Computed values

- Si, Y at a substitutional site, charge 0, spin 1/2, about C1 symmetry, nucleus: Y with 6 Si at 2.70 to 3.31 Å, part of the defect, 2.8 Å from the atom with the most spin: DD-PBE0 on HSE06 geometries (remark: sensitive to the k-mesh) net unpaired spin inside the atomic Voronoi polyhedron 0.051 electrons